RbVBr6 in F-43m, +4.5% uniaxial strain along [001] by hybrid DFT (HSE06) => calculated energy band gap 1.28 eV
FeB-type HfSi by hybrid DFT (HSE06) => density of states N(E) averaged over approximately EF ± 0.4 eV 0.205 states/eV per atom, Voigt–Reuss–Hill shear modulus 106.0 GPa, Young's modulus (Voigt–Reuss–Hill average) 260.4 GPa, ν (Hill average) 0.228, polycrystalline longitudinal sound velocity 5.458 km/s, polycrystalline shear wave velocity 3.241 km/s
rhombohedral AlCr2ScO6 in R3 by MGGAC => calculated energy band gap 3.04 eV
tetragonal NiPt4Fe5 in P4/mmm, -1.5% uniaxial strain along [001] by HSE12s => calculated energy band gap 0.00 eV
AgPS in Pnma by DFT (r2SCAN) => calculated lowest direct band-gap energy E_dir 0.519 eV
tetragonal Fe9PdPt2 in P4/mmm by EAM (force field) => compression modulus 150 GPa
trigonal SiO2 in P-3m1 by mBEEF => median energy of optical excitations 15.35 eV
tetragonal CrOF2 in P4/mmm by DFT (r2SCAN) (remark: not the ground state) => crystallographic density Dx 3.403 g/cm^3, mean nearest-neighbour distance 1.841 angstrom, a 3.819 angstrom, c-axis lattice parameter 3.545 angstrom, average nearest-neighbor distance at the 6-coordinate Cr site 1.864 angstrom
monoclinic ordered Ge1.5Si1.5N4 in C2, on the lattice of Sn3Si3N8 by evGW@r2SCAN => calculated energy band gap 3.29 eV
orthorhombic GaNb6Ti in Amm2 by MACE-MPA-0 (machine-learned potential) => frequency of the lowest Γ-point optical mode (negative values denote imaginary frequencies) 104.2 cm⁻¹
rhombohedral Al3GaBP5 in R3m, +0.5% biaxial strain in the (10-10) plane by hybrid DFT (HSE06) => calculated energy band gap 1.82 eV
CuHg2InS4 in Cm by hybrid DFT (HSE06) => calculated lowest direct band-gap energy E_dir 0.682 eV